Simulation summary

At the r²SCAN+rVV10 level, an As DB (AsGaIn back-bonded) near Al2O3/In0.5Ga0.5As(001) with As termination (1.4 Å into the In0.5Ga0.5As from interface 2, the lower As-terminated (001) face of In0.5Ga0.5As against Al2O3, total charge 0, reaction: As-H + HCl → As-Cl + H2) (remark: one path at one site in one model; not checked against measurements) shows a reaction energy referenced to isolated reactants, with the products fully separated of -0.07 eV.